Computed values

[CAM-B3LYP+SOC] Al2In2AsSb3 (space group C2): energy relative to the composition-weighted average of In4AsSb3 and Al4AsSb3 in their I-42m forms = 2.706 meV atom⁻¹